We ran rev-vdW-DF2 on Ta substituting for W in W2MoReS8 (space group Imm2) (1 in 4) (remark: doubtful: it includes the strain energy of another functional's geometry) and found that its energy of substitution is -1.1 eV.

We ran DFT (PBEsol) on a Cd_Al center in barium aluminum oxide (Ba3AlO5) (space group I4/mcm) (1 in 8) and found that its energy of substitution is 7.5 eV.

We ran SevenNet-0 (machine-learned potential) on a Ti_Ag center in silver gallium telluride (AgGaTe2) (space group I-42d) (1 in 8) and found that its energy of substitution is -0.1 eV.

We ran HSE06 hybrid DFT on Cd substituting for In in InCuHfSe3 (space group Cmcm) (1 in 6) and found that its energy of substitution is 0.9 eV.

When an Ag_Pt center in Ti-Ir-Pt compound TiIrPt2 (space group P4/mmm) (1 in 16) is calculated with HSE06 hybrid DFT, the energy of substitution is 1.8 eV.

We ran TM on Y substituting for Ca in Sr4CaO5 (space group I4/m) (1 in 4) (remark: doubtful: it includes the strain energy of another functional's geometry) and found that its energy of substitution is -0.1 eV.

We ran HSE06 hybrid DFT on a S_Cr center in hexagonal CrSi2 (1 in 9) (remark: doubtful: it includes the strain energy of another functional's geometry) and found that its energy of substitution is 4.5 eV.

We ran rVV10 on a Zr_Ta center in Ta2CSb2 (space group R-3m) (1 in 14) and found that its energy of substitution is -0.9 eV.

We ran DFT-LDA on P substituting for Te (next to 3 Sb) in BiSb2Te3 (space group P-3m1) (1 in 18) (remark: doubtful: it includes the strain energy of another functional's geometry) and found that its energy of substitution is 1.0 eV.

We ran DFT (PBEsol) on a Mo_Nb center in eta-Nb3Cr3C (1 in 12) and found that its energy of substitution is 0.4 eV.

When a Ni_Ag center (site 3 of 5) in Ag-In compound Ag5In3 (space group P3m1) (1 in 20) is calculated with r2SCAN+rVV10 (remark: doubtful: it includes the strain energy of another functional's geometry), the energy of substitution is 1.2 eV.

We ran r2SCAN+D3(BJ) on a Nb_Sn center (site 1 of 2) in hafnium tin platinum selenide (HfSn2PtSe8) (space group P3m1) (1 in 6) (remark: doubtful) and found that its energy of substitution is -1.1 eV.